DFT results

crystal, case, theory, remark, ΔE relative to wurtzite [meV per formula unit]
"Na/Y co-doped zinc-blende ZnO (4.17% Na and 4.17% Y, as fractions of cation sites)", "zero stress, one Zn₄₄Na₂Y₂O₄₈ special quasirandom structure (SQS)", r2SCAN meta-GGA, not checked against measurements, 34.1
"rock salt-type AlN:In,Gd (12.5% In, 12.5% Gd, relative to all cations)", "zero stress, one Al₃₆In₆Gd₆N₄₈ special quasirandom structure (SQS)", HSE06 on r²SCAN+rVV10 geometries, the same calculation in r2SCAN+rVV10 missed its lab check, 456.5
"Be/Ge co-doped zinc-blende GaN (8.33% Be and 8.33% Ge, as fractions of cation sites)", "zero stress, one Ga₄₀Be₄Ge₄N₄₈ special quasirandom structure (SQS)", r²SCAN+rVV10, not checked against measurements, -6.2
Ce-doped zinc-blende Zn₀.₆₇Mg₀.₃₃O (4.17% of cation sites) with 4.17% compensating cation vacancies, "zero stress, one Zn₂₈Mg₁₆Ce₂O₄₈ special quasirandom structure (SQS)", r2SCAN meta-GGA, not checked against measurements, 26.9
rock salt Zn0.67Mg0.33O with S on 4.17% of the anion sites, "zero stress, one Zn₃₂Mg₁₆O₄₆S₂ special quasirandom structure (SQS)", DFT (PBEsol), the same calculation in r2SCAN+rVV10 missed its lab check, 111.4
"hexagonal AlN (layered, basal planes fixed flat) with site occupancies of 8.33% Si (cation) and 8.33% C (anion)", "zero stress, one Al₄₄Si₄C₄N₄₄ special quasirandom structure (SQS)", DFT (PBEsol), not checked against measurements, 234.9
"Li/Hf co-doped zinc-blende AlN (2.08% Li and 4.17% Hf, as fractions of cation sites)", "zero stress, one Al₄₅Hf₂LiN₄₈ special quasirandom structure (SQS)", r2SCAN meta-GGA, not checked against measurements, 62.3
Al-doped rocksalt Zn₀.₆₇Mg₀.₃₃O with Al on 8.33% of cation sites and charge-compensating cation vacancies on 4.17%, "zero stress, one Zn₂₆Mg₁₆Al₄O₄₈ special quasirandom structure (SQS)", DFT-LDA, the same calculation in r2SCAN+rVV10 missed its lab check, -21.0
"Li/Ti co-doped zinc-blende GaN (4.17% Li and 8.33% Ti, as fractions of cation sites)", "zero stress, one Ga₄₂Ti₄Li₂N₄₈ special quasirandom structure (SQS)", r²SCAN+rVV10, not checked against measurements, 43.4
"Zn/Ge co-doped zinc-blende AlN (12.5% Zn and 12.5% Ge, as fractions of cation sites)", "zero stress, one Al₃₆Zn₆Ge₆N₄₈ special quasirandom structure (SQS)", DFT (PBEsol), not checked against measurements, -8.5
"layered hexagonal phase of AlN containing gallium at 12.5% and lutetium at 12.5% of the cation sites, constrained to stay flat", "zero stress, one Al₃₆Ga₆Lu₆N₄₈ special quasirandom structure (SQS)", r²SCAN+rVV10, not checked against measurements, 229.4
"rock salt-type GaN:Sr,Si (4.17% Sr, 4.17% Si, relative to all cations)", "zero stress, one Ga₄₄Sr₂Si₂N₄₈ special quasirandom structure (SQS)", r2SCAN meta-GGA, the same calculation in r2SCAN+rVV10 missed its lab check, 900.1
"layered hexagonal phase of AlN containing zinc at 25% and germanium at 25% of the cation sites, constrained to stay flat", "zero stress, one Al₂₄Zn₁₂Ge₁₂N₄₈ special quasirandom structure (SQS)", r2SCAN meta-GGA, not checked against measurements, 386.4
rocksalt AlN co-doped with 2.08% Ti on the cation sublattice and 2.08% C on the anion sublattice, "zero stress, one Al₄₇TiCN₄₇ special quasirandom structure (SQS)", HSE06 on r²SCAN+rVV10 geometries, the same calculation in r2SCAN+rVV10 missed its lab check, 282.0
"rock salt-type AlN:Ga,Y (16.7% Ga, 16.7% Y, relative to all cations)", "zero stress, one Al₃₂Ga₈Y₈N₄₈ special quasirandom structure (SQS)", r²SCAN+rVV10, this method missed its lab check, 394.4
"Zn₀.₆₇Mg₀.₃₃O with 4.17% cation-site Si doping compensated by 4.17% cation-site vacancies in the layered-hexagonal (h-BN-type) phase, layers held planar", "zero stress, one Zn₂₈Mg₁₆Si₂O₄₈ special quasirandom structure (SQS)", DFT-LDA, not checked against measurements, 26.8
"Be/Si co-doped zinc-blende AlN (8.33% Be and 8.33% Si, as fractions of cation sites)", "zero stress, one Al₄₀Be₄Si₄N₄₈ special quasirandom structure (SQS)", r2SCAN meta-GGA, not checked against measurements, 18.5
"rock salt-type Al₀.₆₇Sc₀.₃₃N:Zn,Hf (8.33% Zn, 8.33% Hf, relative to all cations)", "zero stress, one Al₂₄Sc₁₆Hf₄Zn₄N₄₈ special quasirandom structure (SQS)", r2SCAN meta-GGA, the same calculation in r2SCAN+rVV10 missed its lab check, 97.3
"Fe-doped layered hexagonal AlN (8.33% of cation sites, layers held flat)", "zero stress, one Al₄₄Fe₄N₄₈ special quasirandom structure (SQS)", DFT (PBEsol), not checked against measurements, 160.2
zinc blende AlN with Sr on 8.33% of the cation sites and Sn on 8.33% of the cation sites, "stress-free, one quasi-random Al40Sr4Sn4N48 cell", DFT (PBEsol), not checked against measurements, 28.8
"layered hexagonal phase of AlN containing indium at 4.17% and gadolinium at 4.17% of the cation sites, constrained to stay flat", "zero stress, one Al₄₄In₂Gd₂N₄₈ special quasirandom structure (SQS)", r2SCAN meta-GGA, not checked against measurements, 258.1
"hexagonal Al₀.₆₇Sc₀.₃₃N (layered, basal planes fixed flat) with site occupancies of 8.33% Ti (cation) and 8.33% C (anion)", "zero stress, one Al₂₈Sc₁₆Ti₄C₄N₄₄ special quasirandom structure (SQS)", HSE06 on r²SCAN+rVV10 geometries, not checked against measurements, 59.7
zb-ZnO supercell with Li substituted at 4.17% of the cation positions and 2.08% of the O positions emptied to compensate, "zero stress, one Zn₄₆Li₂O₄₇ special quasirandom structure (SQS)", r²SCAN+rVV10, not checked against measurements, 17.6
In-doped zinc-blende Zn₀.₆₇Mg₀.₃₃O (4.17% of cation sites) with 2.08% compensating cation vacancies, "zero stress, one Zn₂₉Mg₁₆In₂O₄₈ special quasirandom structure (SQS)", DFT (PBEsol), not checked against measurements, 36.1
Al₀.₇₅Sc₀.₂₅N in the zinc blende structure with hafnium occupying 4.17% of the cation sites and carbon 4.17% of the anion sites, "zero stress, one Al₃₄Sc₁₂Hf₂C₂N₄₆ special quasirandom structure (SQS)", r2SCAN meta-GGA, not checked against measurements, 116.8